Compound  System  Method  Remark  Gain ΔNs in sphere-integrated s-state occupation, referenced to the same atom in the defect-free system
amorphous ternary oxide containing indium and gallium in a mole ratio of 1 to 5  Ga atom (with a share of the trapped electrons; neighbours O at 1.84, 1.91 and 1.97 Å; nearest metal Ga at 2.43 Å; 1.39 Å from the defect) at an O vacancy with one H 2.9 Å away (charge -1; as H on metal; the missing O was bonded to 4 Ga; the metals nearest to the vacant site are Ga at 1.4 Å, Ga at 1.5 Å, Ga at 2.4 Å, Ga at 3.5 Å and Ga at 3.8 Å)  r2SCAN meta-GGA  a learned potential made the glass; metals trap two of the electrons, and in HSE06 such forms are almost never as stable as charge +1  0.08
amorphous ternary oxide containing indium and zinc in a mole ratio of 2 to 1  In atom (with a share of the trapped electrons; neighbours O at 2.09, 2.12 and 2.16 Å; nearest metal Zn at 3.31 Å; 3.99 Å from the defect) at interstitial H (charge -1; as a hydroxyl; nearest metals Zn at 2.1 Å, Zn at 2.4 Å, In at 2.7 Å, In at 2.8 Å and In at 2.9 Å)  r2SCAN meta-GGA  a learned potential made the glass; it may ionize in a larger cell; metals trap two of the electrons, and in HSE06 such forms are almost never as stable as charge +1  0.18